First-principles data

Compound; Space group; Functional; Remark; Result
tetragonal Cu2MnCl4; I-42m, no. 121; HSE06; the magnetic order is undecided; "largest atomic moment 4.36 μB; magnetisation 0.35 T; lead of parallel spins over the best other order 0.0 meV per magnetic atom"
SrMgFe2; Immm; r²SCAN; the magnetic order is undecided; "largest atomic moment 2.93 μB; magnetisation 0.61 T; size of the spin polarisation at Fermi level 22 %; lead of parallel spins over the best other order 0.0 meV per magnetic atom"
monoclinic MnRu3Si4; P21, no. 4; r²SCAN; the magnetic order is undecided; "largest atomic moment 2.89 μB; magnetisation 0.34 T; size of the spin polarisation at Fermi level 39 %; lead of parallel spins over the best other order 2.3 meV per magnetic atom"
tetragonal Ti7Co3Zn2C7; P4/mmm, no. 123; GGA-PBEsol; the magnetic order is undecided; "largest atomic moment 1.02 μB; magnetisation 0.00 T; size of the spin polarisation at Fermi level 0.00 %; lead of parallel spins over the best other order -4 meV per magnetic atom"